Simulation summary

formula, system, theory, remark, distance from C to its nearest bonded F neighbour [Å], C-F bond length (max) [Å], C–C bond length [Å], z − z(top heavy atom of the adsorbate-free surface) [Å]
"bare NiSi (010) substrate (Pnma axes, b < a, c)", "C atom (in C4F5; bonded to 2 F and C) of reacted hexafluorobutadiene (split into C4F5 (on Ni and Si) and F (on Si)), areal coverage of 0.89 per square nanometer", r2SCAN+rVV10, "the thin slab distorts; the surface is metastable, as it has a lower form; other products may be lower", 1.31, 1.32, 1.34, 2.8
"Si(100)-(2×1), with one OH and one H on each dimer, and every OH on the same side of the row", "C atom (in C2HF3O2; bonded to 3 F and C) of reacted CF3COOH (inserted into a surface Si-Si bond), coverage 0.85 per nm²", r2SCAN+rVV10, other products may be lower, 1.34, 1.35, 1.54, 1.3